Simulation summary

amorphous In-Ga oxide (In:Ga = 1:5), Ga atom (bonded to 4 O; 3.88 Å from the defect) at an O vacancy holding one H (charge -1; as H on metal; the missing O was bonded to 1 In and 2 Ga; nearest metals Ga at 1.9 Å, In at 2.0 Å, Ga at 2.4 Å, Ga at 3.4 Å and Ga at 3.6 Å) | r2SCAN (remark: not checked against measurements; a learned potential made the glass; metals trap two of the electrons, and in HSE06 such forms are almost never as stable as charge +1; without the cell's charged background, about 0.2 eV higher per unit of positive charge; with the core hole its sign may differ) | Ga 1s BE shift (initial state only) vs. mean Ga BE of the defect-free film 0.11 eV | defect-induced initial-state shift in the Ga 1s binding energy of the same atom -0.12 eV